DFT results

| crystal | space group | case | method | remark | result |
|---|---|---|---|---|---|
| theta-Al2O3 | - | N_O–N_O pair, charge -1, spin 1/2, on the O site with 3 Al at a mean 1.79 Å and the O site with 3 Al at a mean 1.79 Å, about C2h symmetry, nucleus: O with 4 Al at 1.80 to 2.05 Å, 2.79 Å from the atom with the most spin, mean of 4 alike | PBEsol on HSE06 geometries | this charge is never the stable one | isotropic ¹⁷O hyperfine coupling a 2.76 MHz; axial ¹⁷O hyperfine coupling b (A∥ = a + 2b) -0.13 MHz; quadrupole coupling eQVzz/h of ¹⁷O 1.13 MHz; net spin on the atom (in its Voronoi cell) -0.002 electrons |
| GaAs | - | Ga_As–B_Ga pair, charge -1, spin 1/2, about Cs symmetry, nucleus: Ga with 3 As at 2.46 to 2.52 Å and 1 Ga at 2.52 Å, 2.52 Å from the atom with the most spin, mean of 2 alike | r²SCAN on HSE06 geometries | the isotropic part lacks core polarization; in a test radical the isotropic part was over 25% off the all-electron value | isotropic ⁶⁹Ga hyperfine coupling a 484 MHz; axial ⁶⁹Ga hyperfine coupling b (A∥ = a + 2b) 40.9 MHz |
| (V_O + H) complex near the SiO2/Si0.75Ge0.25(001) interface with Si0.75Ge0.25 coherently strained to Si | - | 1.8 angstroms inside the SiO2 (amorphous) from interface 1 | HISS | one site in one model; shallow levels aren't counted; its depth differs with its charge | stable charge with the Fermi level at the VBM of Si0.75Ge0.25 1 e; stable charge with the Fermi level at the CBM of Si0.75Ge0.25 -1 e |
| baddeleyite-type HfO2 | - | Cu_i–La_Hf pair, spin state with total moment 0 μB for defect charge +2 and 1 μB for defect charge +1, metastable form of the defect at charge +1 | HISS | - | mass-weighted displacement ΔQ between the charge states (+2/+1) 2.05 amu^½ Å; largest displacement of an atom between the charge states (+2/+1) 0.12 Å |
| an adlayer of Me-amd on Al/Ru-terminated RuAl(110) | - | 1.01 nm² cell, Me-amd: N,N'-dimethylacetamidinate | optB88-vdW//rev-vdW-DF2 | not checked against measurements; the surface itself rearranges; at best metastable in rev-vdW-DF2; a forced packing, past saturation | mean formation energy per adsorbate (4.9 per nm², against CH4(g), NH3(g) and H2(g)) 4.48 eV |
| conversion of Si(OH)2(NH2)(NHSiH3) and H2O2 to SiH3(NH2) and Si(OH)2(NH2)(OOH) in an aqueous medium | - | un-ionized molecules at 1 M in pure water, without explicit solvation | r²SCAN-D4/SMD//B3LYP-D4 | checked against only a few measurements | Gibbs energy of reaction at 25 °C -23.7 kJ/mol |
| Re | P6_3/mmc | Ge impurity | optB86b-vdW on r²SCAN geometries | the same calculation in r2SCAN missed its lab check on differences between solutes | equilibrium activation energy of diffusion by vacancies, from its most stable site 4.67 eV |
| bare Rh(111) | - | ordered monolayer of the amine C8H19N (R-NH2 → RNH2*, R = octyl), 4.02 molecules per nm², 1 per cell | rev-vdW-DF2 | this kind of calculation missed its lab check; such tilts were far too large | tilt of the tails from the surface normal 47 degrees |
| Cu(dmap)2 adsorbed on Al-terminated θ-CuAl2(001) precovered with 16.4 H per nm² | - | 1.83 nm² cell, dmap: 1-dimethylamino-2-propoxide | optB88-vdW//rev-vdW-DF2 | the same calculation in rev-vdW-DF2 missed its lab check on clean surfaces; the surface itself rearranges; a bond is so stretched that an adsorbate may be little more than its pieces; the layer rearranges into a higher form than its reference, and a lower one may exist; an adsorbed state may be short-lived; it may split as it lands; may include a further rebuilding of the surface | adsorption energy (negative if bound) -3.70 eV; change in adsorption energy from the clean surface (positive if weaker) 1.32 eV |
| SiC | F-43m | F_C substitutional defect in the C core of a pure-edge Lomer dislocation, Burgers vector 1/2⟨110⟩, line along ⟨110⟩, glide plane (001), core structure: 5/7 ring, one defect per 12.3 Å of line | r2SCAN | this method missed its lab check in Si; may be much too strong, as the cell's other dislocations add to the shear; an electronic state is unsure; the crystal between the cell's cores is strongly sheared | binding energy to the dislocation (positive if they attract, Fermi level at mid-gap, charge +1 at the core and +2 in the bulk) 2.42 eV; binding energy to the dislocation (positive if they attract, charge +3) 1.09 eV; binding energy to the dislocation (positive if they attract, charge +1) 2.43 eV |
| Mo-for-Si substitution at the (112)[1-10] symmetric tilt grain boundary in WSi2 with the C11b structure | - | solute coverage of one atom per 0.82 nm² | PBEsol | not checked against measurements; the solute relaxes over 1 Å off that site | segregation energy from a substitutional site in bulk WSi2 (negative if bound) (most stable site) -2.82 eV |
| TaN(100) (cubic, clean, distorted) | - | C atom (bonded to N and 5 Ta of the surface) of reacted CF2 (split into C (on N and Ta) and 2 × F (on Ta)), coverage 0.65 × 10¹⁴ cm⁻² | r²SCAN ΔSCF on r²SCAN+rVV10 geometries | not checked against measurements; the thin slab distorts; the surface is metastable, as it has a lower form; the slab is probably too thin, so it may be 0.4 eV off; other products may be lower | core-level C 1s binding-energy shift (relative to C bonded to 2 F in gaseous CF2, after adding the adsorbate-free surface's work function) -10.76 eV; initial-state part of the C 1s shift (relative to C bonded to 2 F in gaseous CF2, after adding the adsorbate-free surface's work function) -4.79 eV; final-state (screening) part of the C 1s shift (relative to C bonded to 2 F in gaseous CF2, after adding the adsorbate-free surface's work function) -5.97 eV |
| bare Cu(100) substrate | - | ordered monolayer of the thiol C6HF5S (R-SH → RS* + ½ H2, R = pentafluorophenyl) | BEEF-vdW on rev-vdW-DF2 geometries | not checked against measurements; without the metal adatoms that real thiolates bind; a small difference, which magnifies errors | reaction energy per added molecule (on going from 2.63 to 3.16 per nm², negative if favourable) -1.9 eV; reaction energy per added molecule (on going from 3.16 to 3.94 per nm², negative if favourable) -1.9 eV |
| ZnO | - | Li_Zn–Li_Zn pair, lowest-energy configuration for each charge state | HSE06 | not checked against measurements | transition level above valence band (0/-1) 0.69 eV; pressure coefficient of the transition level's height above the valence band (0/-1) -34 meV/GPa; pressure coefficient of the transition level's depth below the conduction band (0/-1) 50 meV/GPa |
| Si diffusion along the Σ17 (530)[001] symmetric tilt grain boundary in bcc W | - | - | r2SCAN | this method missed its lab check | activation energy including any defect formation (along [001]) 2.19 eV; activation energy including any defect formation (along [3-50]) 3.29 eV |
| zinc-blende ZnS(110), with one H2S for each top Zn, a third of them split into SH and H | - | band of the S-H stretch of hydrogen-bonded SH2 bonded to Zn (the lower in wavenumber of 2 such; one mode per cell) at the reacting site after the step S-H* + SiMe3(NMe2) → S-SiMe3* + HNMe2, 1.2 nm² cell | rev-vdW-DF2 | the product may have lower forms | harmonic wavenumber 1790 cm-1 |
| isolated slab of 8 cation layers cleaved from bulk Fm-3m fluorite CeO2 parallel to (110) | - | double-sided H2O adsorption, 2 per side per 42 Å² cell | PBEsol on r²SCAN+rVV10 geometries | not checked against measurements; sensitive to the arrangement of H | magnitude of the difference between its faces' vacuum levels 0.02 eV |
| amorphous InGaZnO4 | - | In atom (neighbours O at 2.07, 2.12, 2.13, 2.16 and 2.18 Å; nearest metal Zn at 3.19 Å; 4.91 Å from the defect) at an O vacancy holding one H (charge 0; as H on metal; the missing O was bonded to 2 In and 1 Zn; nearest metals In at 2.0 Å, In at 2.0 Å, Zn at 2.2 Å, Ga at 2.9 Å and Ga at 3.0 Å) | r2SCAN | not checked against measurements; a learned potential made the glass; it may ionize in a larger cell; this method's Ga and In couplings were 30 to 70% too small in two measured radicals; the isotropic part lacks core polarization; this form is never the stable one in HSE06 | isotropic ¹¹⁵In hyperfine coupling 66.2 MHz; principal ¹¹⁵In hyperfine value (smallest in size) 64.2 MHz; principal ¹¹⁵In hyperfine value (middle in size) 64.6 MHz; principal ¹¹⁵In hyperfine value (largest in size) 69.8 MHz |
| a single Mo adatom on Ta(110) with Bi in a quarter of its top layer | - | - | PBEsol | not checked against measurements; the adatom is metastable, as it's lower once it enters or rearranges the surface; it may sink or react before it hops; the adatom is partly embedded, or the surface buckles under it; the added element's arrangement is assumed | barrier for exchange with a surface atom 0.381 eV |
| gas-phase oxidative addition Cu(hfac) + SiH2Cl2 → Cu(SiH2Cl)(hfac)Cl | - | hfac: hexafluoroacetylacetonate | transition-state theory with Eckart tunneling on PBE0-D3(BJ)//ωB97X-D3(BJ) | the same calculation in ωB97M-V missed its lab check on rates; needs a change of spin, so may be far slower; may be far slower at low pressure; a path in another spin may be far faster | log10 of the rate constant in cm³ molecule⁻¹ s⁻¹ (100 °C, triplet path, high-pressure limit) -36.4; log10 of the rate constant in cm³ molecule⁻¹ s⁻¹ (200 °C, triplet path, high-pressure limit) -31.7; log10 of the rate constant in cm³ molecule⁻¹ s⁻¹ (300 °C, triplet path, high-pressure limit) -28.6; log10 of the rate constant in cm³ molecule⁻¹ s⁻¹ (400 °C, triplet path, high-pressure limit) -26.4 |
| Hf0.5Zr0.5O2/SiO2 gate stack on Si(001) | - | O atom (bonded to 2 Si at 1.59 to 1.72 Å with an angle of 149°; 2.3 Å from the defect's centre; 1.4 Å into the amorphous SiO2 from the Si/SiO2 interface at the channel's lower face) at interstitial H (charge -1; 2.5 Å into the amorphous SiO2 from the SiO2/Hf0.5Zr0.5O2 interface nearest the channel's lower face) in a stack | HSE06 | one small model of the interface; atoms move off their sites | intrinsic-atomic-orbital (IAO) charge of O (ground state) -0.93 e |
| glassy SiO_x at x = 1.75 (Si40O70 structural model) | - | one N2 molecule | transition-state theory on rev-vdW-DF2 on r²SCAN+rVV10 geometries | not checked against measurements; the glass is a bond-switching model; uncertain by an order of magnitude or more; a real film may be far more permeable | log10 of the permeability in mol/(m s Pa) (dilute gas, 25 °C, median over 5 cells) -34.1; log10 of the permeability in mol/(m s Pa) (dilute gas, 200 °C, median over 5 cells) -27.1; log10 of the permeability in mol/(m s Pa) (dilute gas, 400 °C, median over 5 cells) -23.5; log10 of the permeability in mol/(m s Pa) (dilute gas, 900 °C, median over 5 cells) -19.7 |
| step BH3* + I* → BH2* + HI* on Mo(321) with a preadsorbed I coverage of 6.3 nm⁻² | - | surface cell area 1.11 nm² | rev-vdW-DF2 | the barrier may be too high, as the path starts above the reactants' lowest state; the layer rearranges into a higher form than its reference, and a lower one may exist | B-H distance in the transition state (breaking bond) 1.63 Å; H-I distance in the transition state (forming bond) 1.87 Å; magnitude of the transition state's imaginary frequency (rigid slab) 779 cm-1; net Bader charge on the adsorbate in the transition state -0.99 e; zero-point correction to the forward barrier -0.16 eV |
| outward diffusion of H at the Co/Si-terminated CoSi2(110) surface | - | the most weakly bound atom of an adsorbed layer of 9.9 H atoms/nm² (8 per cell), with the others left on the surface, from its most stable site up to 2.15 Å deep to that on the surface, no tunneling | r²SCAN+rVV10 + harmonic transition-state theory on rescaled rev-vdW-DF2 geometries and vibrations | not checked against measurements; rough, as the saddle is mainly a motion of other atoms; the saddle leads to a state with another adatom moved | log10 of the rate constant in s⁻¹ (200 °C) 12.6; log10 of the rate constant in s⁻¹ (300 °C) 12.7; log10 of the rate constant in s⁻¹ (400 °C) 12.8 |